{"formula": "rhombohedral SiGe₃", "sg": "No. 160", "case": "(0001) biaxial strain, ε∥ = +3%, ε⊥ = 0", "xc": "hybrid DFT (HSE06)", "calculated energy band gap [eV]": 0.48}
{"formula": "trigonal Na₃H₂F", "sg": "No. 164", "xc": "RPA@r²SCAN", "formation energy [eV/atom]": -1.20}
{"formula": "rhombohedral Ga₃BP₄", "sg": "No. 160", "case": "[0001] axis strained uniaxially by +2%", "xc": "DD-r²SCANH", "calculated energy band gap [eV]": 1.64}
{"formula": "trigonal Pb₃Ge₂Sn", "sg": "No. 156", "xc": "PET-OMat-S (machine-learned potential)", "stiffness matrix element C44 [GPa]": 9.62, "isotropic Poisson ratio (VRH)": 0.382, "longitudinal wave velocity of the polycrystalline aggregate [km s⁻¹]": 2.387, "transverse sound velocity vt of the polycrystalline aggregate [km s⁻¹]": 1.043, "Debye temperature derived from elastic moduli [K]": 107.7}
{"formula": "monoclinic MgPbCdCuTe₄", "sg": "No. 10", "xc": "DFT (PBEsol)", "remark": "without LO-TO splitting", "ω_max(Γ) [cm⁻¹]": 287}
{"formula": "trigonal YScAlN₃", "sg": "No. 156", "case": "+1.6% strain along the [11̄00] axis, no transverse cell relaxation", "xc": "SCAN0", "calculated energy band gap [eV]": 2.34}
{"formula": "monoclinic InAl₃P₂SbAs", "sg": "No. 8", "xc": "PET-OMAD-S (machine-learned potential)", "bulk modulus B [GPa]": 65}
{"formula": "cubic Ba₂SrSO₆", "sg": "No. 225", "xc": "DFT (r2SCAN)", "calculated lowest direct band-gap energy E_dir [eV]": 4.270}
{"formula": "hexagonal HfZrCGe", "sg": "No. 187", "xc": "hybrid DFT (HSE06)", "formation energy [eV/atom]": -0.93}
{"formula": "TiWAl", "sg": "Fmm2", "xc": "DFT (r2SCAN)", "electrical resistivity at 300 K [μΩ·cm]": 59.8}
{"formula": "tetragonal AlP", "sg": "No. 136", "case": "[001] axis strained uniaxially by -3%", "xc": "TASK", "calculated lowest direct band-gap energy E_dir [eV]": 3.442, "experiment": "unstrained AlP (F-43m): smallest direct gap = 3.62 eV"}
{"formula": "monoclinic Cd₄MgHgSe₅Te", "sg": "No. 8", "xc": "WC", "calculated lowest direct band-gap energy E_dir [eV]": 0.314}
{"formula": "rhombohedral LiN₃", "sg": "No. 166", "xc": "DFT-LDA", "remark": "doubtful: the cell is unstable against strain in DFT", "stiffness matrix element C11 [GPa]": 78.70, "stiffness matrix element C12 [GPa]": 23.16, "stiffness matrix element C13 [GPa]": 26.50, "stiffness matrix element C33 [GPa]": 197.8, "stiffness matrix element C44 [GPa]": -25.90}
{"formula": "rhombohedral TiAs₂S₆", "sg": "No. 146", "case": "biaxially strained by -1.5% in the (0001) plane", "xc": "rVV10", "calculated energy band gap [eV]": 1.05}
{"formula": "AuIn2", "sg": "Fm-3m", "case": "-0.5% biaxial strain in the (110) plane", "xc": "DFT (r2SCAN)", "remark": "without LO-TO splitting", "ω_max(Γ) [cm⁻¹]": 120}
{"formula": "CoAu5", "sg": "Cmmm", "xc": "DFT (PBEsol)", "remark": "not the ground state", "bulk modulus B [GPa]": 172}
{"formula": "trigonal Sr₃Ti₂GeO₉", "sg": "No. 164", "xc": "hybrid DFT (HSE06)", "volume per atom [A^3/atom]": 11.5}
{"formula": "La2NiTe", "sg": "R-3m", "xc": "hybrid DFT (HSE06)", "formation energy [eV/atom]": -0.98}
{"formula": "trigonal CsPbInCl₆", "sg": "No. 149", "case": "-2.4% strain along the [112̄0] axis, no transverse cell relaxation", "xc": "r²SCAN+rVV10", "E_strained − E_unstrained [meV/atom]": 1.678, "uniaxial stress (+ tensile, − compressive) [GPa]": -0.627}
{"formula": "cubic Mg₂HgGe", "sg": "No. 225", "xc": "BLYP", "volume per atom [A^3/atom]": 21.0}
{"formula": "orthorhombic Ta₂NbIr", "sg": "No. 40", "xc": "DFT (PBEsol)", "electrical resistivity at 300 K [μΩ·cm]": 29.3}
{"formula": "monoclinic Ga₂Al₄PNAs₄", "sg": "No. 8", "xc": "DFT (r2SCAN)", "volume per atom [A^3/atom]": 20.0}
{"formula": "tetragonal CaCuO₂", "sg": "No. 123", "case": "[110] axis strained uniaxially by -1.5%", "xc": "hybrid DFT (HSE06)", "electronic density of states near the Fermi level (within about 0.2 eV) [states/eV per atom]": 0.138, "E_strained − E_unstrained [meV/atom]": 2.850, "uniaxial stress (+ tensile, − compressive) [GPa]": -5.202}
{"formula": "tetragonal K₄Li₄SeSTe₂", "sg": "No. 107", "xc": "WC", "electron effective mass [m_e]": 0.28}